First-principles data

We ran harmonic transition-state theory on RPBE//rev-vdW-DF2 on the dissociation step B2* → 2B* on the silicon-terminated (011) surface of PtSi (indexed with b < a < c) (remark: the saddle has no imaginary mode on a rigid slab; the barrier may be too low, as DFT didn't follow the whole path) and found that its log10 k_f(200 °C) in s⁻¹ is -0.4, its log10 k_f(300 °C) in s⁻¹ is 1.9, its log10 k_f(400 °C) in s⁻¹ is 3.5 and its 300 °C reverse rate constant per site at unit coverages, log10(k/s⁻¹) is 6.4.
We ran r2SCAN+rVV10//rev-vdW-DF2 on Al(CH3CH(CH2)CH3)2 adsorbed on Al-terminated θ-CuAl2(001) (remark: the same calculation in rev-vdW-DF2 missed its lab check) and found that its formation energy E_f with respect to solid aluminum and gaseous CH4 and H2 is 5.01 eV.
We ran r2SCAN ΔSCF on r2SCAN+rVV10 geometries on an O atom (bonded to C and Hf, and to Cu of the surface; one of 2 alike) of intact adsorbed Hf(OMe)4 on bare Cu(111) (coverage 1.14 per nm²) (remark: its lab check passed, but had no case like this) and found that its binding energy E_b of the oxygen 1s level with respect to the Fermi energy after calibration to one experimental line is 531.07 eV.
We ran LAK on r2SCAN geometries on an O atom (bonded to 1 In, 1 Ga and 2 Zn; 3.92 Å from the defect) at an O vacancy (charge +2; the missing O was bonded to 2 In and 1 Zn; nearest metals Zn at 2.0 Å, In at 2.4 Å, In at 2.5 Å, In at 3.4 Å and In at 3.5 Å) in non-crystalline In–Ga–Zn oxide with [In]:[Ga]:[Zn] = 5:1:3 (remark: such values missed their lab check; a learned potential made the glass; the sign means little, as η is near 1) and found that its ¹⁷O quadrupolar coupling constant C_Q is 2.89 MHz.
When randomly placed Sc vacancies in Al3Sc (Pm-3m) (12.0 per 100 lattice sites, or 48% of the Sc sites) is calculated with DFT-PBEsol, the typical Sc–Sc NN distance is 3.94 Å, the typical d_NN(Sc→Al) is 2.81 Å and the typical Al–Al NN distance is 2.75 Å.
When gaseous WCl5(OH2)⁺ (singlet, cation of: aquapentachlorotungsten) is calculated with ωB97X-D3(BJ) (remark: a structure keeps a stray imaginary mode), the W Hirshfeld charge is 0.62 e, the least positive Hirshfeld partial charge among the chlorine atoms is -0.01 e, the most positive stockholder (Hirshfeld) charge of any Cl atom is 0.11 e and the Hirshfeld charge on the aqua ligand is 0.29 e.
When the reaction CCTBA → Co2(CO)6* + C6H10* (CCTBA = dicobalt hexacarbonyl tert-butylacetylene) on clean Ru(0001) surface (lateral cell area: 1.01 nm²) is calculated with RPBE//r2SCAN+rVV10 (remark: r2SCAN+rVV10 missed its lab check on barriers; a higher saddle may lie on the way; crowded by its periodic images; the saddle covers only part of the step; the saddle may be that of another motion), the apparent barrier (transition state vs. separated reactants) is -1.62 eV.
We ran r2SCAN+rVV10 on MeCHO adsorbed on W(110), with half a layer of O in threefold hollows (2×1) (0.88 intact molecules per nm²) and found that its slab deformation energy is 0.25 eV, its deformation energy of the adsorbate is 2.91 eV, its interaction term of the adsorption energy, with adsorbate and surface in their deformed geometries is -4.92 eV and its non-local dispersion part of the adsorption energy is -0.39 eV.
We ran r2SCAN+rVV10 on a short-circuited NiSi2(111)/Al0.67Sc0.33N(0001)/NiSi2(111) capacitor with a wurtzite film and Si-terminated electrodes (8 cation planes thick, ordered alloy with zigzag chains of the rarer cation, fluorite-type NiSi2 strained to fit the film, abrupt single-domain model, polarized from bottom to top, with one N moved from the film's outermost layer into the electrode at the top interface, one per 83 Å², neutral cell, planes counted from the interface that the polarization points away from) (remark: not checked against measurements) and found that its PDOS of cation plane 1 at the Fermi level is 0.0085 per eV per cation, its PDOS of cation plane 2 at the Fermi level is 0.00098 per eV per cation, its PDOS of cation plane 3 at the Fermi level is 0.00014 per eV per cation, its PDOS of cation plane 4 at the Fermi level is 4.8e-05 per eV per cation, its PDOS of cation plane 5 at the Fermi level is 0.00030 per eV per cation and its PDOS of cation plane 6 at the Fermi level is 0.0010 per eV per cation.
When the Pt–C complex (Pt_Si–C_i) in diamond cubic elemental silicon (Fd-3m, #227) (charge +1, Cs symmetry, local vibrational mode: the highest of 2) is calculated with DFT-r2SCAN, the fractional contribution of the defect's carbon atom to the kinetic energy of the mode is 0.84, the squared amplitude of the normalised mass-weighted eigenvector on a Si atom 1.81 Å from the defect C, larger of 2 such values is 0.08, the mode KE fraction on one Si at 1.81 Å from defect C (lower of 2 values) is 0.05, the fraction of the mode's kinetic energy on a Si atom 1.84 Å from the defect's C atom is 0.03 and the displacement angle θ relative to ⟨110⟩ (defect C) is 13 deg.
We ran LAK on r2SCAN geometries on an O atom (bonded to 1 In and 2 Ga at 1.84 to 2.19 Å) in non-crystalline In-Ga oxide of metal composition In:Ga = 1:2 (quenched sample no. 2, free of defects) (remark: such values missed their lab check; a learned potential made the glass) and found that its ¹⁷O quadrupolar coupling constant C_Q is 4.69 MHz.
We ran DFT-HSE06 on a vanadium-for-Ga substitution in InGaZnO4 (indium gallium zinc oxide) (P2/m, #10) (Ga and Zn ordered in rows, charge +1, spin 1/2, about Cs symmetry, nucleus: O with 1 Ga at 1.87 Å, 2 Zn at 2.02 Å and 1 V at 2.12 Å, 2.12 Å from the atom with the most spin) and found that its oxygen-17 hyperfine interaction tensor eigenvalue closest to zero is 0.42 MHz, its ¹⁷O principal hyperfine coupling constant (middle by magnitude) is 3.13 MHz, its principal component of A(¹⁷O) with the largest absolute value is 4.07 MHz and its core-polarisation term of the isotropic ¹⁷O HFCC is -0.46 MHz.
We ran PBEsol on r2SCAN geometries on a primary knock-on aluminum atom in Al2O3 (aluminium oxide) (corundum lattice, primary knock-on atom with 6 bonds to O, 190-atom simulation cell at 0 K, initial velocity along [1 -0.12 -0.88 -0.05], 38° off the direction of a bond partner, impact parameter 0.8 Å for the Al atom 2.7 Å ahead, one run at a recoil energy of 81 eV) (remark: not checked against measurements) and found that its maximum potential energy along the trajectory relative to the perfect crystal is 52.90 eV.
We ran PBEsol on r2SCAN geometries on the I_2 stacking fault on (0001) in CdS (cadmium(II) sulfide) (P63mc, #186) (biaxially compressed by 2% in the plane) and found that its potential energy offset for electrons across the fault, cation-face side minus anion-face side is -0.042 eV.
When a Ru adatom on bare RuAl(110) is calculated with RPBE (remark: the same calculation in r2SCAN+rVV10 missed its lab check on metal adatoms; functionals disagree on its spin), the E_ads (vs. isolated atom, negative = bound) is -4.558 eV.
When the electron-impact fragmentation of IrO3 gas into the cation IrO2⁺ and the atomic anion O⁻ is calculated with ωB97M-V//ωB97X-D3(BJ) (remark: not checked against measurements; the double hybrid and the other functionals disagree), the 0 K thermochemical threshold energy is 13.26 eV.
When a perovskite cell of 8 BaTiO3 units with co-substitution of 1 Ti by Al and 1 O by F (lowest-energy configuration found, zero stress, space group Cm, pseudocubic axes with a ≤ b ≤ c) is calculated with DFT (LDA) (remark: the same calculation in PBEsol on the r2SCAN+rVV10 structure missed its lab check), the ε_∞ along a is 6.09, the ε_∞ (E ∥ b) is 6.09 and the optical permittivity ε_∞ along c is 5.64.
When the reaction CH2CN(g) + e⁻ → CN⁻(g) + CH2(g) (parent molecule: cyanomethyl radical) is calculated with ωB97M-V//ωB97X-D3(BJ) (remark: not checked against measurements), the 0 K thermochemical threshold energy is 1.99 eV.
We ran r2SCAN+rVV10 on a Pca2_1 Hf0.5Zr0.5O2 (001) slab in vacuum (4 cation layers) (polar axis: c, ordering: alternate Hf/Zr planes, positive face: F⁻ added, negative face: O → F, count on each face: 1 per 26 Å² cell) (remark: not checked against measurements) and found that its surface stress component parallel to the 5.04 Å lattice vector (positive = tensile) is 1.54 N/m, its surface stress perpendicular to the 5.04 Å cell edge (tensile positive) is -0.61 N/m and its absolute shear surface stress along the 5.04 Å lattice vector is 2.12 N/m.
When an In atom (with a share of the trapped electrons; neighbours O at 2.17, 2.19, 2.20 and 2.39 Å; nearest metal In at 2.97 Å; 1.95 Å from the defect) at an O vacancy holding one H (charge -1; as H on metal; the missing O was bonded to 3 In and 1 Zn; nearest metals In at 1.7 Å, In at 2.0 Å, In at 2.3 Å, In at 3.5 Å and In at 3.9 Å) in non-crystalline In–Ga–Zn oxide with [In]:[Ga]:[Zn] = 10:1:1 is calculated with LAK ΔSCF on r2SCAN geometries (remark: not checked against measurements; a learned potential made the glass; it may ionize in a larger cell; metals trap two of the electrons, and in HSE06 such forms are almost never as stable as charge +1; without the cell's charged background, about 0.2 eV higher per unit of positive charge), the core-electron binding energy shift ΔCEBE of In 3d from the In mean in the defect-free film is -0.71 eV.
We ran scalar-relativistic r2SCAN on the iridium–gold neutral-atom pair in isolation (lowest unrestricted SCF solution located) (remark: spin-contaminated, so the true ground state's may differ) and found that its net number of unpaired spins at a separation of 0.6 Å is 0.00 and its net number of unpaired spins at a separation of 0.7 Å is 0.00.
We ran r2SCAN on r2SCAN+rVV10 geometries on a surface Ir atom (bonded to 9 Ir, and to C of the adsorbate; 0.1 Å above the adsorbate-free surface's top heavy atom; one of 2 alike) beside intact adsorbed RuCp2 on bare Ir(111) (coverage 0.98 per nm²) (remark: partly dissociated, with a bond stretched by over 18%; at best metastable, as a reacted form is lower) and found that its atoms-in-molecules (AIM) charge on Ir in the ground state is 0.08 e and its final-state partial charge on Ir from Bader analysis, including the charge of the core hole is -0.10 e.
When cleavage on the (100) plane of TaC (Fm-3m) (cut between atomic planes 2.23 Å apart, with Ta and C outermost on both sides) is calculated with r2SCAN+rVV10 on r2SCAN geometries (remark: not checked against measurements), the ideal work of separation to form two surfaces relaxed with (1×1) periodicity is 4.00 J/m², the ideal work of separation W_sep to create two unrelaxed surfaces is 4.93 J/m² and the maximum traction under rigid separation (estimated at the r2SCAN peak-traction opening) is 38.8 GPa.
We ran r2SCAN+rVV10 on one H2 molecule in a-SiO2 (energetically preferred site in one glass model, centered 3.12 Å from the nearest atom of the unperturbed network, closest approach H–O at 2.80 Å, guest at rest) (remark: a learned potential made the glass) and found that its sum of the net Bader charges of the molecule's atoms is 0.00 e, its molecular bond length is 0.746 Å, its largest atomic displacement u_max (glass atoms only) is 0.01 Å and its distortion energy of the glass matrix is 0.00 eV.
When the aqueous cleavage of the Si-O bond of Si(OH)F2-OSiH3 (a cluster model of SiO2) by two HF (3 further explicit waters, etchant at 1 mol/L, its parts already together, associative path) is calculated with ωB97M-V/SMD//B3LYP-D4 (remark: this method missed its lab check; the change with temperature is unreliable), the Gibbs energy of activation at 80 °C taken as the largest increase from the reactants or any preceding minimum is 46.9 kJ/mol and the log10 k (Eyring, per bond, k in s⁻¹, 80 °C, 1 M preassociated etchant) is 5.9.
We ran ωB97M-V/SMD//B3LYP-D4 on Si-H cleavage by HF2⁻(aq) in Si(OH)F2-H (plus 3 explicit H2O, etchant conc. 1 M, proceeding associatively) (remark: this method missed its lab check) and found that its free energy of the pre-reaction complex with respect to the isolated reactants at 25 °C is 16.3 kJ/mol, its free energy of intermediate 1 (adduct) at 25 °C with respect to the separated reactants is -9.5 kJ/mol, its ΔG‡ of TS2 (Si–F bond making with H transfer, 25 °C) measured from the separated reactants is 28.3 kJ/mol, its G_rel of intermediate 2 (adduct, 25 °C, reference: reactants at infinite separation) is 25.4 kJ/mol, its Gibbs energy of the third transition state relative to the separated reactants (Si-H breaks and H transfer, 25 °C) is 39.5 kJ/mol and its G(product complex) − G(separated reactants) at 25 °C is -111.4 kJ/mol.
We ran RPBE//rev-vdW-DF2 on the reaction CH2CO* → CH2* + CO* on Ni(111) (remark: not checked against measurements) and found that its reaction energy E_rxn, non-interacting separate adsorbates is -0.93 eV.
When the lanthanum–thallium neutral-atom pair in isolation (lowest-energy state found, classical scattering from the repulsive branch, as a function of c.m. collision energy) is calculated with scalar-relativistic Hartree-Fock (remark: not checked against measurements), the σ_MT(E = 100 eV) is 6.41 Å², the σ_MT(E = 300 eV) is 4.07 Å², the σ_MT(E = 1000 eV) is 2.36 Å² and the σ_MT(E = 3000 eV) is 1.32 Å².
We ran r2SCAN+rVV10 on the ligand transfer F* + Si(CH3)4 → CH3* + SiF(CH3)3, which hands CH3 to a top Hf atom (originally bonded to 5 F and 3 O) on fluorinated monoclinic HfO2(-111), with 18.3 F per nm² (1.31 nm² cell) (remark: other bonds change too; the product has a lower form; the starting site has a lower form; the surface is metastable, as it has a lower form) and found that its zero-point contribution to the reaction energy with reactants and products both at infinite separation is 0.00 eV.
When the initially clean wurtzite ZnO(10-10) surface after adsorption of 17.9 H atoms per nm² (lateral cell area of 1.34 nm²) is calculated with HSE06//r2SCAN+rVV10 (remark: a rebuilt layer, which a real surface needn't reach), the vacuum level offset between the modified and unmodified surfaces (modified minus unmodified), referenced to the bulk-like region of the slab is 0.07 eV.
When the reaction Si-CH3 + H2 → Si-H + CH4 of one molecule with one Si-CH3 bond in OSG (SiCOH) with one methyl group per Si atom (modeled as Si22C22O33H66) (at one 1.85 Å bond picked for a low product, with the attacked Si bonded to 3 O and 1 C, and the leaving C to 3 H and 1 Si at angles of 110°, 110° and 113° to the bond, with the molecule beside it, before it reacts) is calculated with r2SCAN+rVV10 (remark: the glass is a bond-switching model), the Bader charge on Si at the site of attack is 3.15 e, the atoms-in-molecules (AIM) net charge of the leaving carbon is -0.72 e, the AIM charge on the attacking hydrogen atom from the reactant molecule is 0.00 e and the Bader charge on the transferred H atom is 0.00 e.
We ran DFT-HSE06 on interstitial H near the Si3N4/GaN interfaces on both polar faces (in the amorphous Si3N4 layer adjoining the N face of GaN, (000-1), 0.9 Å away from interface 2, the +1 charge state binding to 1 N, the -1 state to 1 Si) (remark: one site in one model; this method missed its lab check) and found that its (+1/-1) charge transition level above the VBM of GaN is 3.11 eV, its (+1/-1) charge transition level below the CBM of GaN is 0.11 eV, its (+1/-1) charge transition level above the VBM of amorphous Si3N4 is 2.79 eV and its separation between the amorphous Si3N4 conduction-band edge and the +1/-1 trap level, E_C − E_t is 1.65 eV.